1. interstitial C at the asymmetric 52.2° grain boundary (3 -4 0)/(2 -11 10) (Σ75) in CsCl-type RuAl, site ranked 3 of 125 from the most stable by a learned potential, 0.75 solute atoms per nm²: r²SCAN (remark: not checked against measurements) segregation energy (segregated site minus most favorable site in bulk RuAl) -1.48 eV